Computed values

[HSE06] HgTe6 (C2): calculated band gap = 1.09 eV
[HSE06] Cd4SeS3 (I-42m): calculated band gap = 1.96 eV